Simulation summary

With r2SCAN+rVV10, from the optical spectrum, we obtain for PdTeSe [P3m1] a ħω_p (Drude) of 5.04 eV. With PBEsol, from the optical spectrum, we obtain for Cd1 Hg1 Mg1 [I4mm] (wavelength: 300, thickness: 10) a ħω_p (Drude) of 6.87 eV. Calculations on Li1 Mg2 Sn1 [I4/mmm] with r2SCAN, from the optical spectrum yield a ħω_p (Drude) of 4.22 eV. Calculations on F1 N1 Ta1 [Pmmn] with r2SCAN+rVV10, from the optical spectrum yield a ħω_p (Drude) of 5.07 eV. Calculations on LiPtSb [F-43m] (wavelength: 633, thickness: 10) with PBEsol, from the optical spectrum yield a ħω_p (Drude) of 7.04 eV. With r2SCAN, from the optical spectrum, we obtain for Li1 Sc1 Si1 [P-62m] a ħω_p (Drude) of 1.63 eV. With PBE, from the optical spectrum, we obtain for Ca1 Ga1 Ir1 [Pnma] (wavelength: 633, thickness: 10) a ħω_p (Drude) of 3.99 eV. Calculations on P4 Ti1 W3 [Pm] with r2SCAN, from the optical spectrum yield a ħω_p (Drude) of 3.06 eV.